NiRh2 in Immm, (110) surface by DFT-r2SCAN → work function 5.02 eV
SrRhPb in Pnma by DFT-r2SCAN → volume 24.9 Å³ per atom
monoclinic As₃Cd₂PSi₂ in C2, carbon in an interstitial position by the study of a defect (r2SCAN, against HSE06's band edges) → defect's formation energy in mid-gap, under the growth that favours it 3.86 eV, interstitial's formation energy in mid-gap, from its element 3.63 eV
HoOF in R-3m by optB86b-vdW → density 8.58 g/cm³, energy above competing phases -27 meV/atom [measured: HoOF (phase not stated): density = 8.4 g/cm³]
cubic La₃RuSr in Pm-3m by DFT-r2SCAN → volume 37.4 Å³ per atom
WMoO6 in Amm2 by DFT-r2SCAN → depth of the self-trapped hole's level 1.04 eV, hole self-trapping energy 0.24 eV
PrOBr in P4/nmm, interstitial H by r2SCAN+rVV10, against HSE06's band edges (remark: 4f levels left out) → defect's deepest level, from the nearer band edge 1.86 eV, defect's donor level, below the conduction-band bottom 1.86 eV, defect's acceptor level, above the valence-band top 3.67 eV, formation energy of interstitial H⁺ at the valence-band top -1.19 eV
tetragonal Al₂MoO₆ in P4₂/mnm by DFT-HSE06 → energy of formation -2.52 eV per atom
tetragonal Mg₄NSn₂ in I4₁/amd by DFT-r2SCAN → volume 18.6 Å³ per atom
Bi2O3 in P-421c by DFT-HSE06 → energy of formation -1.10 eV per atom [measured: Bi2O3 (P21/c): formation enthalpy = -573.9 kJ/mol]
Cu2GaAlSe4 in P2221 by DFT-r2SCAN → density 5.16 g/cm³, energy above competing phases 1 meV/atom, cohesive energy 3.70 eV/atom
BaGeN2 in Cmce, no spin by r2SCAN+rVV10 → bulk modulus 104 GPa